Q: What does r²SCAN give for a-Ni₀.₅₄Ta₀.₄P₀.₀₆ (remark: a learned potential made the glass; some cells are partly ordered)?
A: The harmonic heat capacity at 100 K is 0.147 J/(g K), the harmonic heat capacity at 150 K is 0.185 J/(g K), the harmonic heat capacity at 200 K is 0.204 J/(g K), the harmonic heat capacity at 250 K is 0.214 J/(g K), the harmonic heat capacity at 300 K is 0.220 J/(g K) and the harmonic heat capacity at 400 K is 0.227 J/(g K).

Task: estimate the r²SCAN with HSE06's shift result for melt-quenched amorphous indium tungsten oxide (W/(In+W) = 0.2) (remark: a learned potential made the glass).
Answer: theoretical optical band gap (Tauc) 3.092 eV and refractive index at 633 nm 2.082